Simulation summary

Task: estimate the r2SCAN meta-GGA result for S₄Y₃ (space group Cmmm).
Answer: Im ε_inter at ħω = 0.5 eV 0.45, Im ε_inter at ħω = 0.75 eV 0.21, Im ε_inter at ħω = 1 eV 0.13, Im ε_inter at ħω = 1.25 eV 0.10, Im ε_inter at ħω = 1.5 eV 0.11 and Im ε_inter at ħω = 2 eV 0.59

Q: What does r2SCAN meta-GGA give for BaLaPtSr₂ (space group P4/mmm)?
A: The Im ε_inter at ħω = 0.5 eV is 41, the Im ε_inter at ħω = 0.75 eV is 28, the Im ε_inter at ħω = 1 eV is 23, the Im ε_inter at ħω = 1.25 eV is 19, the Im ε_inter at ħω = 1.5 eV is 15 and the Im ε_inter at ħω = 2 eV is 11.

Task: estimate the r2SCAN meta-GGA result for Hf₄S₈Sn (space group R-3m).
Answer: Im ε_inter at ħω = 0.5 eV 10, Im ε_inter at ħω = 0.75 eV 2.4, Im ε_inter at ħω = 1 eV 0.77, Im ε_inter at ħω = 1.25 eV 1.0, Im ε_inter at ħω = 1.5 eV 1.2 and Im ε_inter at ħω = 2 eV 0.97

Q: What does r2SCAN meta-GGA give for CaGe₂LaMg₂ (space group P-3m1)?
A: The Im ε_inter at ħω = 3 eV is 17 and the Im ε_inter at ħω = 5 eV is 7.8.

Task: estimate the r2SCAN meta-GGA result for Nb2Ni2Sn (space group Cmmm).
Answer: Im ε_inter at ħω = 3 eV 21 and Im ε_inter at ħω = 5 eV 11

Task: estimate the r2SCAN+rVV10 result for BiCaSr (space group P4/nmm).
Answer: Im ε_inter at ħω = 0.5 eV 0.57, Im ε_inter at ħω = 0.75 eV 2.8, Im ε_inter at ħω = 1 eV 7.0, Im ε_inter at ħω = 1.25 eV 6.6, Im ε_inter at ħω = 1.5 eV 5.5 and Im ε_inter at ħω = 2 eV 7.1

Q: What does r2SCAN meta-GGA give for Ge₂Ni₆Y₃ (space group Im-3m)?
A: The Im ε_inter at ħω = 3 eV is 11 and the Im ε_inter at ħω = 5 eV is 6.5.

Task: estimate the r2SCAN meta-GGA result for Ca₂Ge₄Ni₃Ru (space group P-4m2).
Answer: Im ε_inter at ħω = 3 eV 8.4 and Im ε_inter at ħω = 5 eV 7.8

Q: What does r2SCAN meta-GGA give for ZrNi2Zn (space group Fm-3m)?
A: The Im ε_inter at ħω = 3 eV is 14 and the Im ε_inter at ħω = 5 eV is 8.9.

Task: estimate the r2SCAN meta-GGA result for Th (space group Fm-3m).
Answer: Im ε_inter at ħω = 0.5 eV 65, Im ε_inter at ħω = 0.75 eV 53, Im ε_inter at ħω = 1 eV 67, Im ε_inter at ħω = 1.25 eV 78, Im ε_inter at ħω = 1.5 eV 47 and Im ε_inter at ħω = 2 eV 35

Task: estimate the r2SCAN meta-GGA result for Mg₂RuSc (space group P4mm).
Answer: Im ε_inter at ħω = 0.5 eV 91, Im ε_inter at ħω = 0.75 eV 39, Im ε_inter at ħω = 1 eV 32, Im ε_inter at ħω = 1.25 eV 24, Im ε_inter at ħω = 1.5 eV 13 and Im ε_inter at ħω = 2 eV 14

Task: estimate the r2SCAN meta-GGA result for GaGe₂PtSr (space group I-4m2).
Answer: Im ε_inter at ħω = 0.5 eV 56, Im ε_inter at ħω = 0.75 eV 42, Im ε_inter at ħω = 1 eV 25, Im ε_inter at ħω = 1.25 eV 20, Im ε_inter at ħω = 1.5 eV 25 and Im ε_inter at ħω = 2 eV 21